{"formula": "Cd5Zn2Te7", "sg": "R3m", "xc": "PBEsol", "theoretical widest gap near the Fermi level [eV]": 0.646, "theoretical gap between filled and empty levels [eV]": 0.646}
{"formula": "Ca5GaGe2", "sg": "I4/mcm", "case": "Si substituting for Ga, 1 in 4", "xc": "rMS-RPBEl", "remark": "doubtful: the average over energy may be far from the value at the Fermi level itself, and can even change the other way", "density of states within about 0.4 eV of the Fermi level [states/eV per atom]": 0.543}
{"formula": "Mg2Zn2S3Te(010) slab", "sg": "Cm", "case": "t_film = 4.0 Å", "xc": "rev-vdW-DF2", "electron affinity [eV]": 3.41}
{"formula": "NaLuPo2(11-20) slab", "sg": "R-3m", "case": "t_film = 8.8 Å", "xc": "r2SCAN", "ionization energy [eV]": 4.81}
{"formula": "Ti2AlC MAX phase", "sg": "P63/mmc", "case": "S substituting for C, 1 in 8", "xc": "HSE06", "substitution energy [eV]": 0.32}
{"formula": "D022 TiAl3", "xc": "HSE06", "density of states within about 0.4 eV of the Fermi level [states/eV per atom]": 0.348}
{"formula": "Cs3Ag3As2", "sg": "R-3m", "xc": "r2SCAN", "formation energy [eV per atom]": -0.45}
{"formula": "ScZnIn", "sg": "P63mc", "case": "(11-20) surface, 8.9 Å film", "xc": "HSE06", "theoretical band gap [eV]": 0.00}
{"formula": "GeO2", "sg": "C2/m", "case": "(001) surface, 19.6 Å film", "measured": "bulk GeO2 (rutile, P42/mnm): band gap 4.68 eV", "xc": "PBEsol", "theoretical smallest direct gap [eV]": 2.399}
{"formula": "scheelite-type SrWO4", "measured": "density 6.35 g/cm³ (scheelite, calculated from X-ray cell)", "xc": "r2SCAN", "remark": "doubtful: two programs disagree under PBEsol", "density [g/cm³]": 6.292}
{"formula": "RuPdGa2", "sg": "P4/mmm", "xc": "PET-MAD-S 1.6 (machine-learned potential)", "bulk modulus [GPa]": 177}
{"formula": "Ba2MgS2I2(100) slab", "sg": "I4/mmm", "case": "t_film = 12.4 Å", "xc": "PET-MAD-S 1.6 (machine-learned potential)", "surface energy [J/m²]": 0.50}